First-principles data

We ran vdW-DF2 on TaNbC (space group P1̄, triclinic) and found that its density of states within about 0.4 eV of the Fermi energy is 0.382 states/eV per atom.
When WRe₂S₅Te (space group P3m1, trigonal) (lattice fixed to that of WTa₂S₅Te) is calculated with DFT-LDA, the density of states within about 0.2 eV of the Fermi energy is 0.580 states/eV per atom.
When LaNiPdAs₂ (space group I4̄m2, tetragonal) (biaxially strained by +1.5% in the (110) plane) is calculated with HSE06 hybrid DFT (remark: without LO-TO splitting), the highest phonon wavenumber at q = 0 (without LO–TO splitting) is 225 cm-1.
We ran revM06 on Ba₂Sc₂O₅ (space group C2/m, monoclinic) and found that its theoretical E_gap is 6.90 eV.
When WCu₄ (space group I4/mmm, tetragonal) is calculated with r2SCAN+SOC, the mean atomic volume is 12.4 Å³/atom.
When Nb₅Mo (space group Cmmm, orthorhombic) (uniaxial [010] strain of -3.6%) is calculated with HSE06 hybrid DFT (remark: doubtful: differences from other cells or methods may come from unequal k-meshes, smearings or other settings), the density of states within about 0.2 eV of the Fermi energy is 0.987 states/eV per atom, the energy relative to the unstrained structure is 5.956 meV atom⁻¹ and the applied uniaxial stress (σ > 0 for tension) is -1.676 GPa.
We ran r2SCANh on Mg3ZnTe4 (space group P-43m) and found that its theoretical smallest direct gap is 2.929 eV.
We ran GGA-PBEsol on Mo₂RhC (space group P6₃/mmc, hexagonal) and found that its resistivity ρ at 300 K is 22.8 μΩ·cm.
When TaZrS₃Te (space group P3m1, trigonal) is calculated with rVV10, the mass density is 5.886 g/cm³, the average nearest-neighbor distance is 2.608 Å, the cell parameter a is 3.574 Å, the c is 12.65 Å and the average distance from the Zr site to its 6 nearest neighbors is 2.603 Å.
When Ag₂CdSiSe₄ (space group I4̄2m, tetragonal) (+1% [001] uniaxial strain, lateral dimensions fixed) is calculated with B3LYP+SOC, the theoretical smallest direct gap is 1.465 eV, the energy relative to the unstrained structure is 0.501 meV atom⁻¹ and the applied uniaxial stress (σ > 0 for tension) is 0.587 GPa.
We ran r2SCAN meta-GGA on V₄Nb (space group R3̄m, rhombohedral) (remark: doubtful) and found that its 300 K lattice-scattering resistivity in the basal plane is 56.25 μΩ·cm, its phonon-limited electrical resistivity ρc at 300 K is 53.79 μΩ·cm, its λ is 1.923 and its electronic mean free path at T = 300 K is 1.132 nm.
When MnGa₄ (space group Im3̄m, cubic) (biaxially strained by -1% in the (001) plane) is calculated with HISS, the mean atomic volume is 18.0 Å³/atom.